gaseous SeMe(NCO) (name: (isocyanato)(methyl)selenium) was studied in ωB97M-V//ωB97X-D3(BJ), where its Se 4p share of the extra electron's orbital in the relaxed anion equals 49 %, its N 2p share of the extra electron's orbital in the relaxed anion equals 27 %, its O 2p share of the extra electron's orbital in the relaxed anion equals 14 %, its C 2p share of the extra electron's orbital in the relaxed anion equals 6 % and its root-mean-square radius of the extra electron's orbital in the relaxed anion equals 2.1 Å.